NbNi14Cu in P4/mmm was studied in DFT-r2SCAN, where its 4d-projected local density of states at the Fermi level per eV per niobium atom equals 0.57, its 3d-projected local density of states at the Fermi level per eV per nickel atom equals 1.11 and its 3d-projected local density of states at the Fermi level per eV per copper atom equals 0.28.
Within DFT-r2SCAN, Sn₃InNb₁₀Ti₂ in #47 is found to have a 3d-projected local density of states at the Fermi level per eV per titanium atom of 1.54, a 4d-projected local density of states at the Fermi level per eV per niobium atom of 1.45, a 5s-projected local density of states at the Fermi level per eV per indium atom of 0.050, a 5p-projected local density of states at the Fermi level per eV per indium atom of 0.40, a 5s-projected local density of states at the Fermi level per eV per tin atom of 0.037 and a 5p-projected local density of states at the Fermi level per eV per tin atom of 0.33.